First-principles data

crystal & method & remark & d$_{min}$(adatom–N) at the saddle point of the lowest-energy hopping path [Å] & transition-state height above the clean surface's topmost atom, for the lowest-barrier hop [Å] & Bader charge at the saddle point of the lowest-barrier hop [e] & unsigned Hirshfeld spin moment of the adatom in the transition state for the easiest hop [μ_B] \\
\hline
single Mn adatom on NH-covered TiN(111) (θ_NH = 1 ML, occupying the next N layer's sites) & r2SCAN+rVV10 & functionals disagree on its spin; an idealized termination & 2.08 & 0.51 & 0.69 & 5.32 \\